First-principles data

Rh(CH₂CHCH₂)₃* + H* → Rh(CH₂CHCH₂)₂* + CH₃CHCH₂* on Rh(211) was studied in r²SCAN+rVV10//rev-vdW-DF2 (remark: the same calculation in rev-vdW-DF2 missed its lab check; the saddle is only one stage's, and another may be higher; DFT didn't follow the whole path; the slab's lower magnetic state isn't used), where its ETS − EIS, with the reactants adsorbed separately as the initial state equals 1.14 eV.
Within DFT (r2SCAN), substitutional Mn on the Ga site at the P-core 30° Shockley partial in gallium phosphide (GaP) (F4̄3m) (Burgers vector 1/6⟨112⟩, line along ⟨110⟩, glide plane (111), core structure: glide set, with its core atoms paired along the line, one defect per 15.4 Å of line) (remark: this method missed its lab check in Si; includes the potential of a charged line, which depends on the cell) is found to have a defect–dislocation interaction energy at defect charge q = -1, with attraction counted as positive of 0.61 eV.
An O atom (bonded to 1 Ga and 2 Zn; 2.18 Å from the defect) at interstitial H (charge -1; as a hydroxyl; nearest metals Zn at 2.4 Å, Zn at 2.4 Å, In at 2.6 Å, Zn at 2.7 Å and Zn at 2.7 Å) in a-In–Ga–Zn–O with cation ratio In:Ga:Zn = 1:3:6 was studied in DFT (r2SCAN) (remark: such values missed their lab check; a learned potential made the glass; metals trap two of the electrons, and in HSE06 such forms are almost never as stable as charge +1), where its ¹⁷O quadrupole coupling constant (C_Q) equals 3.99 MHz and its EFG tensor asymmetry equals 0.51.
the elementary step SiH₃SiH₂* + * → SiH₃* + SiH₂* on Ru(0001) was studied in optB88-vdW//rev-vdW-DF2 (remark: not checked against measurements; an adsorbate has partly split), where its reaction energy at infinite separation of the adsorbed species equals -0.18 eV.
a 6-atom Ni cluster on hydroxylated α-Al2O3(0001), with 15.3 bridging OH per nm² (unreacted with the surface) was studied in r²SCAN+rVV10 (remark: this method missed its lab check; the flat form isn't level), where its energy of the heaped or upright form less the flat-lying form equals 0.03 eV.
the gas-phase dissociative ionization e⁻ + Ti(tBu)Cl3 → Ti(tBu)Cl2⁺ + Cl + 2 e⁻ was studied in r²SCAN-D4//ωB97X-D3(BJ) (remark: not checked against measurements), where its thermochemical reaction threshold ΔE(0 K) equals 11.39 eV.
The C_Si-Te_Si complex in silicon-I (charge 0, C3v symmetry, atom: the defect's C, with 3 Si as neighbours) was studied in DFT (r2SCAN), where its largest eigenvalue of the on-site force-constant matrix (all other atoms held fixed) equals 22.5 eV/Å², its intermediate principal value of the onsite force-constant tensor Φii (all other atoms clamped) equals 21.5 eV/Å² and its on-site IFC (softest axis, other atoms fixed) equals 4.71 eV/Å².
The O_C-V_Si complex in 4H-silicon carbide (P6₃mc) (4H polytype, charge 0, spin 1, on the hexagonal site of C and the quasi-cubic site of Si, about Cs symmetry, nucleus: C with 3 Si at 1.82 to 1.84 Å, with the most spin, mean of 2 alike) was studied in DD-PBE0 on HSE06 geometries, where its carbon-13 contact hyperfine coupling equals 57.4 MHz, its b(¹³C) (where A∥ = a + 2b) equals 24.0 MHz and its net unpaired spin inside the atomic Voronoi polyhedron equals 0.553 electrons.
Within DFT (r2SCAN), LaCu2 (P6/mmm) (remark: not checked against measurements) is found to have a Cu d-state weight in the summed PDOS at EF of 9 %.
Al_Mo in α-molybdenum ditelluride (each chemical potential set to the energy per atom of the pure element) was studied in r²SCAN+rVV10 with HSE06 band edges (remark: not checked against measurements), where its defect formation enthalpy with the Fermi energy at midgap equals 2.11 eV and its most stable charge state with the Fermi level at midgap equals -1 e.
Within LAK on r²SCAN geometries, Si-doped GaAs (F-43m, 8.1×10²⁰ cm⁻³, 3.7% of Ga sites substituted) (without spin-orbit coupling, periodic arrangement of neutral dopant atoms, undoped bulk r2SCAN cell dimensions) (remark: the same calculation in HSE06 missed its lab check) is found to have a calculated carrier-induced bandgap shift at matched electron density (undoped host, uniform neutralising background) of -0.008 eV.
baddeleyite-type (P21/c) ZrO₂ with 4.69% of O sites left empty and no charge compensation of the vacancies (Zr₃₂O₆₁ supercell, cell shape and volume relaxed to zero stress) was studied in r²SCAN+rVV10, where its ρ equals 5.803 g/cm3 and its effective polar phonon frequency equals 356 1/cm.